compound; case; method; remark; isotropic component of the ¹⁷O hyperfine tensor [MHz]; ¹⁷O HFC tensor principal value of least magnitude [MHz]; ¹⁷O hyperfine coupling Ayy (intermediate-magnitude principal value) [MHz]; largest-magnitude ¹⁷O A-tensor principal component [MHz]
low-density a-InGaZnO₄ (ρ = 5.53 g/cm³); "O atom (neighbours In at 2.07 Å (which has 5 O), In at 2.13 Å (6 O), In at 2.18 Å (6 O); 2.93 Å from the defect) at an O vacancy (charge +1; the missing O was bonded to 3 In and 1 Ga; nearest metals Ga at 1.8 Å, In at 2.3 Å, In at 2.5 Å, In at 2.7 Å and Ga at 3.3 Å)"; HSE06 on r2SCAN geometries; "not checked against measurements; a learned potential made the glass; this form is never the stable one in HSE06"; -65.8; -55.2; -56.3; -86.1